Crystal	System	Functional	Remark	Result
vacuum-separated HfO2 (111) slab containing 6 cation layers and constructed from the monoclinic structure (space group P21/c)	adsorbate-free, 2 Y substituted for Hf and 1 O removed per 49 Å² cell, Y at the film center	r2SCAN+rVV10	not checked against measurements	average bond-vector distortion on doping, cation layer 1 from the surface, two-face average 0.05 Å; average bond-vector distortion on doping, cation layer 2 from the surface, two-face average 0.10 Å; average bond-vector distortion on doping, cation layer 3 from the surface, two-face average 0.29 Å
a free-standing (111) film of 6 cation layers cut from polar orthorhombic (Pca21) HfO2	polar axis c, with 1 × (OH⁻ added on the positive face and H⁺ added on the negative face), doped with 2 N for O and 1 O vacancy per 45 Å² cell, dopants in the middle layers	r2SCAN+rVV10	not checked against measurements; the doped film is only metastable	mean change on doping in the bond vectors of cation layer 1, counted from the polarization's positive face 0.03 Å; mean change on doping in the bond vectors of cation layer 2, counted from the polarization's positive face 0.13 Å; mean change on doping in the bond vectors of cation layer 3, counted from the polarization's positive face 0.59 Å; mean change on doping in the bond vectors of cation layer 4, counted from the polarization's positive face 0.31 Å; mean change on doping in the bond vectors of cation layer 5, counted from the polarization's positive face 0.06 Å; mean change on doping in the bond vectors of cation layer 6, counted from the polarization's positive face 0.01 Å